## AuInGeSe$_{4}$ (space group I$\bar{4}$, tetragonal)
HSE06 results
calculated bandgap energy: 1.43 eV

## AlB2-type zirconium boride, uniaxial [1$\bar{1}$00] strain of -1%
HSEsol results
calculated bandgap energy: 0.00 eV

## Y2Pt4CdGa (space group P-3m1)
M06-SX results
calculated bandgap energy: 0.00 eV

## Sc$_{4}$ZrN$_{5}$ (space group I4/m, tetragonal)
AM05 results
calculated bandgap energy: 0.00 eV

## AlBN$_{2}$ (space group P$\bar{6}$m2, hexagonal)
GW (G0W0@HSE06) results
calculated bandgap energy: 4.67 eV

## trifluoroarsine (space group P6$_{3}$, hexagonal), under an applied pressure of 4 GPa
HSE12 results
calculated bandgap energy: 7.32 eV

## C10F8 (space group P21/c), at 0.5 GPa
DSH results
calculated bandgap energy: 5.86 eV

## ordered Hg$_{0.4}$Zn$_{0.6}$Se$_{0.8}$Te$_{0.2}$ (space group Imm2, orthorhombic)
r2SCAN results
calculated bandgap energy: 0.20 eV

## RuPdNi$_{2}$B$_{2}$ (space group Fmm2, orthorhombic)
OFR2 results
calculated bandgap energy: 0.00 eV

## CH$_{6}$N$_{4}$O$_{4}$ (space group P2$_{1}$/c, monoclinic)
HSE06+D3 results
calculated bandgap energy: 3.61 eV

## ordered MoReS$_{0.5}$Se$_{3.5}$ (space group Cm, monoclinic), uniaxial [001] strain of -0.8%
r²SCAN+D3(BJ) results
calculated bandgap energy: 0.00 eV

## strontium hexafluoroplumbate(IV) (space group R$\bar{3}$, rhombohedral), fixed SrSnF$_{6}$ cell
HSE06 results
calculated bandgap energy: 5.97 eV

## VCrPt$_{6}$ (space group P4/mmm, tetragonal), -0.75% (001) biaxial strain
HSE06 results
calculated bandgap energy: 0.00 eV

## ordered Sc$_{0.75}$In$_{0.25}$N (space group C2/c, monoclinic), -1.5% (001) biaxial strain
PBEsol results
calculated bandgap energy: 0.92 eV

## Pb$_{3}$GeO$_{8}$ (space group P2, monoclinic), -4.5% (001) biaxial strain
M06-2X results
calculated bandgap energy: 4.06 eV

## MnCr$_{6}$Al$_{6}$ (space group Immm, orthorhombic)
r2SCAN results
calculated bandgap energy: 0.00 eV